With r²SCAN, we obtain for an O atom (bonded to 4 Zn; 3.87 Å from the defect) at an O vacancy (charge 0; the missing O was bonded to 1 In and 3 Zn; nearest metals In at 1.7 Å, Zn at 1.8 Å, Zn at 2.1 Å, Zn at 2.5 Å and In at 3.3 Å) in In-Zn-O in the amorphous phase (In:Zn at. ratio 1:3) (remark: not checked against measurements; a learned potential made the glass; it may ionize in a larger cell; with the core hole its sign may differ) an initial-state O 1s binding energy relative to the average for oxygen in the defect-free film of -0.70 eV and a change in the atom's initial-state O 1s binding energy on introducing the defect of -0.10 eV. With RPBE//rev-vdW-DF2, we obtain for the reaction Ni(CH2CHCH2)(Cp)* → Ni(CH2CHCH)(Cp)* + H* on Ni-terminated δ-Ni2Si(100) (axes b < a < c) precovered with 7.6 H per nm² (A = 1.05 nm²) (remark: the barrier may be too high, as the path starts above the reactants' lowest state; the layer rearranges into a higher form than its reference, and a lower one may exist; it binds differently on the clean surface) a TS energy shift, covered minus clean surface, gas-referenced of 2.13 eV. With LAK on r2SCAN geometries, we obtain for Ge-doped MgZnO2 (Pmc2₁) with 3.12% of the Mg sites replaced by Ge (6.6×10²⁰ cm⁻³) (ordered alloy, neutral dopants in a periodic supercell, undoped r2SCAN lattice parameters, without SOC) (remark: not checked against measurements) an impurity scattering potential for electrons (rms matrix element times cell volume) at q = 0.56 Å⁻¹ and 0.78 eV from the conduction band edge of 220 eV Å³. With r2SCAN+rVV10, we obtain for a substrate-free film of 6 cation layers cut parallel to (0001) from a wurtzite-type ZnO crystal (P63mc) (2×2 surface unit cell (36 Å²) with 1 each of NH2⁻ and H⁺ adsorbed on the positive and negative sides, respectively) (remark: not checked against measurements; unsure, as the film's gap is nearly or fully closed in r2SCAN+rVV10; sensitive to the arrangement of H) a vacuum level (VL) offset of the +P face with respect to the −P face of -3.57 eV.